Simulation summary

Q: What does r2SCAN+rVV10 give for CaO2 (calcium dioxide) (space group #15) (remark: doubtful: it includes the strain energy of another functional's geometry)?
A: The energy relative to the Immm structure is -25.17 meV/atom.